Computed values

silicon dangling bond with three oxygen back bonds near the interface between SiO2 and the polar surfaces of 4H-SiC, 4.6 Å into the amorphous SiO2 from interface 1, the Si face, (0001), of 4H-SiC against SiO2, total charge 0, reaction: Si-F + H2O → Si-OH + HF by RPBE (remark: one path at one site in one model; not checked against measurements) → reaction energy (final less initial state) 0.20 eV
gaseous TiCl4(SMe2), name: tetrachloro(dimethyl sulfide)titanium by binary-encounter-Bethe (BEB) theory on Hartree-Fock orbitals with an ωB97M-V threshold (remark: not checked against measurements; Hartree-Fock's electronic state may differ from DFT's) → total electron-impact ionization cross section at 10 eV 0.0350 Å², total electron-impact ionization cross section at 12 eV 0.388 Å², total electron-impact ionization cross section at 15 eV 2.53 Å², total electron-impact ionization cross section at 20 eV 8.23 Å², total electron-impact ionization cross section at 30 eV 16.0 Å², total electron-impact ionization cross section at 50 eV 22.5 Å²
gas-phase electron-impact dissociative ionization e + Hf(NCO)3 → Hf(NCO)2⁺ + NCO + 2e by B2GP-PLYP-D3(BJ)//ωB97X-D3(BJ) (remark: not checked against measurements) → thermochemical threshold energy at 0 K 12.51 eV
isolated slab with 6 metal-atom layers built from bulk ferroelectric Pca21 ZrO2 in the (001) orientation, polar direction [001], 1×2 periodicity, adsorbed F⁻ (positive face) and F substituting for lattice O (negative face), each at 3 per 53 Å² cell by r2SCAN+rVV10 (remark: not checked against measurements; includes the effect of the field from its faces' net charge) → excess stress per face along the cell's 5.06 Å edge (positive if tensile) 1.96 N/m, excess stress per face perpendicular to the cell's 5.06 Å edge (positive if tensile) 0.84 N/m, magnitude of the shear excess stress per face along the cell's 5.06 Å edge 1.56 N/m
gas-phase reaction Ti(OMe)3(OEt) → Ti(OMe)3 + OEt by a collision-limit estimate on CCSD(T)//PBE0-D3(BJ) (remark: not checked against measurements) → log10 of an upper bound on the high-pressure rate constant in s⁻¹ (200 °C) -22.9, log10 of an upper bound on the high-pressure rate constant in s⁻¹ (300 °C) -15.1, log10 of an upper bound on the high-pressure rate constant in s⁻¹ (400 °C) -9.6
AlN(10-10), with one OH on each top Al and one H on each top N, surface O atom (bonded to 2 H and Al; donating an H bond to Cl, donating an H bond to O; 0.1 Å above the adsorbate-free surface's top heavy atom) beside reacted SiCl4 (split into Cl3Si (on O) and Cl (with no bond to the surface)), coverage 1.08 per nm² by HSE06 ΔSCF on r2SCAN+rVV10 geometries (remark: its lab check passed, but had no case like this; the surface is metastable, as it has a lower form; other products may be lower) → core-level O 1s binding energy (from the vacuum level of the adsorbate-free surface, calibrated to one measured line) 538.39 eV
single-layer MoS2 with an amorphous HfO2 overlayer, O atom (bonded to 3 Hf at 1.98 to 2.23 Å; 1.4 Å from the defect's centre; 4.5 Å into the amorphous HfO2 from the interface) at interstitial H (charge +1; 3.7 Å into the amorphous HfO2 from the interface) in a stack by r2SCAN ΔSCF on HSE06+D3(BJ) geometries (remark: atoms' shifts narrowly missed their lab check; one small model of the interface) → core-level O 1s binding-energy shift (relative to the mean line inside the amorphous HfO2 without the defect) 0.50 eV
F-terminated α-quartz SiO2(0001) (9.7 F/nm²), etch step (*O)2SiF2 + CF2(g) → (*O)SiF2-CF2-*O (CF2 inserting into the Si-O back bond), 1.44 nm² supercell by r2SCAN+rVV10 (remark: charges from the smooth valence density) → Bader charge of the reacting O atom at the transition state -1.38 e, Bader charge of the reacting Si atom at the transition state 3.23 e, Bader charge of the reacting C atom at the transition state 1.15 e
monoclinic IGZO (P2/m, #10), Mg dopant on a Zn site paired with an O interstitial (Mg_Zn–O_i), Ga and Zn ordered in rows, charge +1, spin 1/2, about Cs symmetry, nucleus: Ga with 5 O at 1.86 to 2.21 Å, 3.57 Å from the atom with the most spin, mean of 2 alike by PBEsol on HSE06 geometries → quadrupole coupling eQVzz/h of ⁶⁹Ga 14.1 MHz, net spin on the atom (in its Voronoi cell) -0.001 electrons
removal of one chlorine atom from an isolated IrHCl2 molecule to leave IrHCl by B2GP-PLYP-D3(BJ)//ωB97X-D3(BJ) (remark: not checked against measurements) → bond dissociation energy at 0 K 3.77 eV
gas-phase dissociative electron attachment e⁻ + ScCp2 → ScCp⁻ + Cp by B2GP-PLYP-D3(BJ)//ωB97X-D3(BJ) (remark: not checked against measurements) → thermochemical threshold energy at 0 K 4.03 eV
gas-phase EI fragmentation pathway AsF2Br + e⁻ → AsFBr + F⁺ + 2e⁻ by PBE0-D3(BJ)//ωB97X-D3(BJ) (remark: not checked against measurements) → thermochemical threshold energy at 0 K 21.98 eV
Cu_n cluster (n = 4) on Si0.5Ge0.5(100)-(2×1) precovered with one H per dimerized surface atom, most stable configuration found, no reaction with the surface by DFT-PBEsol (remark: the same calculation in r2SCAN+rVV10 missed its lab check; an atom lies within the surface; includes the cost of raising sunken adatoms to the surface; rests on an intact structure that is metastable against reacting with the surface; the flat form isn't level) → binding energy per atom against isolated adatoms (positive if bound) 0.47 eV, energy to detach one atom as an isolated adatom 0.65 eV
a-InGaZnO (In:Ga:Zn = 1:3:2), Ga atom (neighbours O at 1.82, 1.88 and 1.89 Å; nearest metal Zn at 3.05 Å; 1.66 Å from the defect) with the most spin in its sphere at an O vacancy (charge +1; the missing O was bonded to 2 Ga and 1 Zn; nearest metals Ga at 1.7 Å, Zn at 2.9 Å, Ga at 3.0 Å, Ga at 3.1 Å and Ga at 3.3 Å) by HSE06 on r2SCAN geometries (remark: not checked against measurements; a learned potential made the glass; this method's Ga and In couplings were 30 to 70% too small in two measured radicals; the isotropic part lacks core polarization; this form is never the stable one in HSE06) → isotropic ⁶⁹Ga hyperfine coupling 3077 MHz, principal ⁶⁹Ga hyperfine value (smallest in size) 2995 MHz, principal ⁶⁹Ga hyperfine value (middle in size) 2997 MHz, principal ⁶⁹Ga hyperfine value (largest in size) 3239 MHz
amorphous In-Ga oxide (In:Ga = 1:5), O atom (neighbours Ga at 1.81 Å (which has 4 O), Ga at 1.92 Å (3 O), In at 2.12 Å (5 O); 2.17 Å from the defect) at an O vacancy (charge 0; the missing O was bonded to 4 Ga; nearest metals Ga at 1.3 Å, Ga at 1.6 Å, Ga at 2.3 Å, Ga at 2.3 Å and Ga at 3.4 Å) by HSE06 ΔSCF on r2SCAN geometries (remark: not checked against measurements; a learned potential made the glass) → core-level O 1s binding-energy shift (relative to its element's mean in the defect-free film) -0.02 eV
surface-hydroxylated α-Al2O3(0001) with both non-bridging (5.1 nm⁻²) and bridging (5.1 nm⁻²) OH, band of the O-H stretch of OH bonded to Al (7 modes per cell), 1.4 nm² supercell by DFT-PBEsol (remark: not checked against measurements) → infrared intensity (per cell, field normal to the surface) 180 km/mol
gas-phase reaction In(NMe2)3 → InH(NMe2)2 + MeN=CH2 by CCSD(T)//PBE0-D3(BJ) (remark: not checked against measurements) → activation enthalpy at 298 K (one step) 160.6 kJ/mol
bcc Mo symmetric tilt Σ9 (114)/[1-10] GB with Ta solute, on the most open Mo site of the GB, 1 solute/0.84 nm² by DFT-r2SCAN (remark: this method missed its lab check) → segregation energy from a substitutional site in bulk Mo (negative if bound) -0.40 eV
dissociative electron attachment to gas-phase Mo(O2CH)3 forming O2CH⁻ and Mo(O2CH)2 by ωB97M-V//ωB97X-D3(BJ) (remark: not checked against measurements) → thermochemical threshold energy at 0 K 0.73 eV
isolated slab with 8 metal-atom layers built from bulk ferroelectric Pca21 HfO2 in the (011) orientation, c as polar axis, both surfaces N-substituted, each with 1 × 2 N replacing 1 × 3 O per 37 Å² by r2SCAN+rVV10 (remark: not checked against measurements; the k-mesh can miss a band edge) → electron affinity (from the bulk band edge, polarization's positive face) 0.81 eV, electron affinity (from the bulk band edge, polarization's negative face) 1.97 eV
Si(110) surface with all other surface sites capped by H, reaction SiH3Cl(g) → SiH3* + Cl* (dissociative adsorption) at two bonded surface atoms (bare Si and bare Si), surface cell area 1.25 nm² by RPBE//r2SCAN+rVV10 (remark: not checked against measurements) → adsorption energy before reaction (negative if bound) 0.21 eV, reaction energy (from the separated reactants to the product) -1.52 eV
w-AlN:Lu with Lu at 33.3% of cation sites, Al32Lu16N48 SQS (one configuration), (0001) film strained biaxially by -2%, homogeneous +P to -P or reverse switching through the layered hexagonal structure by r2SCAN+rVV10 → volume per cation site (at the transition state) 22.31 Å³, c/a ratio (at the transition state) 1.507, theoretical band gap (at the transition state) 2.17 eV
3C-silicon carbide (F-43m, #216), Cd dopant on a Si site (Cd_Si) by r2SCAN with HSE06 band edges → zero phonon line (hole capture at charge -1) 1.26 eV, relaxation energy (hole capture at charge -1) 0.24 eV, mean phonon energy (hole capture at charge -1) 72 meV, lower bound on the Huang Rhys factor (hole capture at charge -1) 3.3, classical barrier to nonradiative capture (hole capture at charge -1) 1.11 eV, emission width at 300 K (hole capture at charge -1) 0.33 eV
reactant complex (RC) of the protolysis InF3(g) + CH3OH(g) → In(CH3O)F2(g) + HF(g), singlet state by r2SCAN-D4//ωB97X-D3(BJ) (remark: not checked against measurements) → enthalpy at 298 K relative to the separated reactants -108.4 kJ/mol